rhodium cluster (3 atoms) on α-phase Al2O3(0001) (fluorinated, 15.3 μ-F per nm²), most stable structure that is 3D or stands on the surface
functional: r²SCAN+rVV10
smallest Rh-Rh separation within the cluster: 2.33 angstrom
shortest adsorbate–F(surface) distance: 2.60 angstrom
overall charge state of the cluster from Bader charge analysis: 0.04 e
cluster-projected net spin moment, Hirshfeld scheme: 2.9 Bohr magnetons
E_adh, frozen free-cluster reference (positive = bound): 0.50 eV

1T-PtSe2-monolayer-supported Rh3 cluster, most stable structure that is 3D or stands on the surface
functional: r²SCAN+rVV10
smallest Rh-Rh separation within the cluster: 2.40 angstrom
shortest adsorbate–Se(surface) distance: 2.36 angstrom
overall charge state of the cluster from Bader charge analysis: 0.28 e
cluster-projected net spin moment, Hirshfeld scheme: 2.6 Bohr magnetons
E_adh, frozen free-cluster reference (positive = bound): 5.13 eV

a 3-atom Rh cluster on monolayer MoS2, lowest flat-lying form
functional: r²SCAN+rVV10
smallest Rh-Rh separation within the cluster: 2.95 angstrom
shortest adsorbate–S(surface) distance: 2.20 angstrom
overall charge state of the cluster from Bader charge analysis: 0.54 e
cluster-projected net spin moment, Hirshfeld scheme: 2.1 Bohr magnetons
E_adh, frozen free-cluster reference (positive = bound): 6.81 eV

a 6-atom Rh cluster on Ag(111), lowest heaped or upright form
functional: r²SCAN+rVV10
remark: the program warned about an electronic state
smallest Rh-Rh separation within the cluster: 2.45 angstrom
shortest adsorbate–Ag(surface) distance: 2.62 angstrom
overall charge state of the cluster from Bader charge analysis: -0.19 e
cluster-projected net spin moment, Hirshfeld scheme: 7.2 Bohr magnetons
E_adh, frozen free-cluster reference (positive = bound): 8.70 eV

RuAl(110)-supported Rh_3 cluster (bare support), most stable isomer lying flat on the surface
functional: PBEsol
smallest Rh-Rh separation within the cluster: 2.59 angstrom
shortest adsorbate–Al(surface) distance: 2.40 angstrom
overall charge state of the cluster from Bader charge analysis: -2.13 e
cluster-projected net spin moment, Hirshfeld scheme: 0.0 Bohr magnetons
E_adh, frozen free-cluster reference (positive = bound): 12.97 eV

Rh_n cluster (n = 3) on a clean wurtzite ZnO(10-10) slab, most stable isomer lying flat on the surface
functional: r²SCAN+rVV10
smallest Rh-Rh separation within the cluster: 2.41 angstrom
shortest adsorbate–O(surface) distance: 2.08 angstrom
overall charge state of the cluster from Bader charge analysis: 0.30 e
cluster-projected net spin moment, Hirshfeld scheme: 4.9 Bohr magnetons
E_adh, frozen free-cluster reference (positive = bound): 4.90 eV

rhodium cluster containing 2 atoms, supported on titanium(0001), most stable isomer lying flat on the surface
functional: PBEsol
remark: includes a change of the slab's own moment; the program warned about an electronic state; the slab's magnetism may be an artefact
smallest Rh-Rh separation within the cluster: 3.06 angstrom
shortest adsorbate–Ti(surface) distance: 2.32 angstrom
cluster-projected net spin moment, Hirshfeld scheme: 0.0 Bohr magnetons
E_adh, frozen free-cluster reference (positive = bound): 13.41 eV

Rh_4 cluster supported on a MoTe2 monolayer, most stable isomer lying flat on the surface
functional: r²SCAN+rVV10
remark: the flat form isn't level
smallest Rh-Rh separation within the cluster: 2.41 angstrom
shortest adsorbate–Te(surface) distance: 2.49 angstrom
overall charge state of the cluster from Bader charge analysis: -0.81 e
cluster-projected net spin moment, Hirshfeld scheme: 0.1 Bohr magnetons
E_adh, frozen free-cluster reference (positive = bound): 7.81 eV